Simulation summary

When SiS2 in #182 is calculated with PBEsol, the theoretical direct band gap is 1.642 eV. When InMnVH6 in P312 is calculated with PBEsol, the aggregate shear-wave velocity V_S is 1.771 km/s and the θ_D from elastic constants is 277.0 K.